When CaNiAsH in P4/nmm, no. 129 is calculated with r²SCAN, the energy of formation is -0.7 eV/atom.

We ran r²SCAN on Bi2HBO5 in Cm and found that its energy of formation is -1.6 eV/atom.

When Zr3AlO in Pm-3m, no. 221 is calculated with r²SCAN, the energy of formation is -1.3 eV/atom.

We ran PBE on NaGd2F7 in P-1, no. 2 and found that its energy of formation is -3.8 eV/atom.